First-principles data

Task: estimate the vdW-DF-C09 result for Ba<sub>2</sub>PtPdPb<sub>4</sub> (Amm2, #38).
Answer: density of electronic states g(E) within roughly 0.2 eV on either side of the Fermi level 0.398 states/eV per atom